Calculated properties

## gaseous LuCl, name: lutetium monochloride
ωB97X-D3(BJ) results
r(Lu-Cl): 2.370 Å